DFT results

Crystal  System  Theory  Remark  Result
uncovered (0001) face of cobalt  Cl atom (bonded to Si, and to Co of the surface) of intact adsorbed SiMe3Cl, θ = 1.19 nm⁻²  r2SCAN+rVV10  at best metastable, as a reacted form is lower  bond length Cl-Si 2.13 Å; bond length Cl-Co (to the surface) 2.54 Å; height above the adsorbate-free surface's top heavy atom 2.6 Å
Si-terminated bare CoSi2(111) surface (outermost trilayer Si-Co-Si)  Cl atom (bonded to Si and Co of the surface) of reacted SiH2Cl2 (split into ClH2Si (on Co and Si) and Cl (on Co and Si)), θ = 0.91 nm⁻²  r2SCAN+rVV10  other products may be lower  bond length Cl-Si (to the surface) 2.18 Å; bond length Cl-Co (to the surface) 2.36 Å; height above the adsorbate-free surface's top heavy atom 1.7 Å
β-Si3N4(0001) with 6.0 NH2 and 6.0 NH per nm²  Cl atom (bonded to Si; accepting an H bond from N; one of 2 alike) of intact adsorbed SiCl4, coverage 0.67 per nm²  r2SCAN+rVV10  -  bond length Cl-Si 2.23 Å; hydrogen-bond length from H to its acceptor (accepted from N) 2.51 Å; height above the adsorbate-free surface's top heavy atom 2.1 Å
pristine NiSi(010) in the Pnma setting with b as the smallest lattice parameter  Cl atom (bonded to Si) of intact adsorbed SiHCl3, θ = 0.89 nm⁻²  r2SCAN+rVV10  the thin slab distorts; the surface is metastable, as it has a lower form; at best metastable, as a reacted form is lower  bond length Cl-Si 2.06 Å; height above the adsorbate-free surface's top heavy atom 4.0 Å
OH-terminated m-HfO2(-111) (terminal OH: 2.3 nm⁻², bridging OH: 2.3 nm⁻²)  Cl atom (in C3H7Cl2Si; bonded to Si; accepting an H bond from O) of reacted Si(nPr)Cl3 (split into C3H7Cl2Si (on Hf and O) and Cl (on Hf)), θ = 0.76 nm⁻²  r2SCAN+rVV10  other products may be lower  bond length Cl-Si 2.08 Å; hydrogen-bond length from H to its acceptor (accepted from O) 2.41 Å; height above the adsorbate-free surface's top heavy atom 2.3 Å
clean amorphous InGaZnO4  Cl atom (in ClH2Si; bonded to Si, and to Zn of the surface) of reacted SiH2Cl2 (split into ClH2Si (on O and Zn) and Cl (on Ga)), θ = 0.86 nm⁻²  r2SCAN+rVV10  one small patch, and a learned potential made the glass; other products may be lower  bond length Cl-Si 2.18 Å; bond length Cl-Zn (to the surface) 2.48 Å; height above the adsorbate-free surface's top heavy atom 0.6 Å
Si(100)-(2×1) with every dimer capped by one OH and one H, the OH groups aligned on one side of the row  Cl atom (bonded to Si of the surface) of reacted ClF3 (split into Cl (on Si) and 3 × F (on Si)), θ = 0.85 nm⁻²  r2SCAN+rVV10  other products may be lower  bond length Cl-Si (to the surface) 2.03 Å; height above the adsorbate-free surface's top heavy atom 0.9 Å
Ru(0001)-(2×2) with 0.25 ML of O in hcp sites  Cl atom (in Cl2Si; bonded to Si) of reacted SiHCl3 (split into Cl2Si (on O and Ru), H (on Ru) and Cl (on Ru)), θ = 0.99 nm⁻²  r2SCAN+rVV10  other products may be lower  bond length Cl-Si 2.05 Å; height above the adsorbate-free surface's top heavy atom 2.7 Å
amorphous Al2O3 with 7.2 OH per nm²  Cl atom (in Cl2HSi; bonded to Si; one of 2 alike) of reacted SiHCl3 (split into Cl2H2OSi (with OH from the slab, with no bond to the surface) and Cl (on Al)), coverage 0.90 per nm²  r2SCAN+rVV10  one small patch, and a learned potential made the glass; the surface is metastable, as it has a lower form; other products may be lower  bond length Cl-Si 2.03 Å; height above the adsorbate-free surface's top heavy atom 0.7 Å
bare NiAl(110)  Cl atom (in Cl2HSi; bonded to Si; one of 2 alike) of reacted SiHCl3 (split into Cl2HSi (on Ni) and Cl (on Al and Ni)), coverage 1.08 per nm²  r2SCAN+rVV10  other products may be lower  bond length Cl-Si 2.13 Å; height above the adsorbate-free surface's top heavy atom 2.9 Å
bare Cu(111)  Cl atom (bonded to Si; one of 2 alike) of intact adsorbed SiH2Cl2, coverage 1.14 per nm²  r2SCAN+rVV10  -  bond length Cl-Si 2.07 Å; height above the adsorbate-free surface's top heavy atom 3.2 Å
uncovered (110) face of molybdenum  Cl atom (in Cl3Si; bonded to Si) of the adsorbed product of the step SiCl4 → SiCl3* + Cl*, θ = 0.89 nm⁻²  r2SCAN+rVV10  the product may have lower forms  bond length Cl-Si 2.06 Å; height above the adsorbate-free surface's top heavy atom 4.1 Å